* VRh3 (Pm-3m), Mo substituting for V, 1 in 8: HISS average DOS within approximately ±0.4 eV of the Fermi level 0.382 states/eV per atom
* Nb5Se4 (I4/m): HISS average DOS within approximately ±0.4 eV of the Fermi level 0.387 states/eV per atom
* Ga$_6$N$_2$PAs$_3$ (P1): BEEF-vdW average DOS within approximately ±0.4 eV of the Fermi level 0.067 states/eV per atom
* MoRh$_2$ (Cmcm), neutral vacant rhodium site (Va$_\text{Rh}$) (next to 4 Mo and 8 Rh), periodic cell with 36 atoms: PBEsol average DOS within approximately ±0.4 eV of the Fermi level 0.807 states/eV per atom
* Nb$_2$CSSe (P3m1), nitrogen dopant on a carbon site (N$_\text{C}$), site fraction 1/7: HSE06+D3(BJ) average DOS within approximately ±0.4 eV of the Fermi level 0.233 states/eV per atom
* MgLaAu4Zn2 (R-3m), Mn substituting for Mg, 1 in 4: HSE06 average DOS within approximately ±0.4 eV of the Fermi level 0.375 states/eV per atom, spin polarisation of the electronic states near the Fermi level -1.46 %, net spin magnetic moment per cell 4.486 Bohr magnetons, largest local spin magnetic moment μ$_{spin}$ 4.509 Bohr magnetons
* Mg$_9$GaSn$_2$ (P4/mmm), zinc dopant on a tin site (Zn$_\text{Sn}$), site fraction 1/8: sX-LDA average DOS within approximately ±0.4 eV of the Fermi level 0.353 states/eV per atom
* PtAu8Ag6 (R-3): v2-sregTM average DOS within approximately ±0.4 eV of the Fermi level 0.272 states/eV per atom
* Ti$_5$NbRu$_6$ (Immm): HSE06 average DOS within approximately ±0.4 eV of the Fermi level 0.237 states/eV per atom
* Ba$_3$Au$_2$Ge$_4$ (C2/m), neutral helium interstitial (He$_\text{i}$), periodic cell with 27 atoms: GAM average DOS within approximately ±0.4 eV of the Fermi level 0.506 states/eV per atom
* CaScNi2Al4 (Amm2): HSE12 average DOS within approximately ±0.4 eV of the Fermi level 0.341 states/eV per atom
* C15 NbCo$_2$ (Fd$\bar{3}$m), tungsten dopant on a niobium site (W$_\text{Nb}$), site fraction 1/8: PBEsol average DOS within approximately ±0.4 eV of the Fermi level 1.540 states/eV per atom
* Sr2Zn3Ga4Si (P-4m2): r²SCAN+rVV10 average DOS within approximately ±0.4 eV of the Fermi level 0.299 states/eV per atom
* Sr$_8$Sb$_5$S (I$\bar{4}$), neutral native strontium interstitial (Sr$_\text{i}$), periodic cell with 28 atoms: BLYP average DOS within approximately ±0.4 eV of the Fermi level 0.009 states/eV per atom
* Mg2Cu3Zn (P63/mmc), neutral Zn-on-Cu antisite, 36-atom cell: r2SCAN average DOS within approximately ±0.4 eV of the Fermi level 0.319 states/eV per atom
* Hf2CuAs4 (P-4m2): r2SCAN average DOS within approximately ±0.4 eV of the Fermi level 0.205 states/eV per atom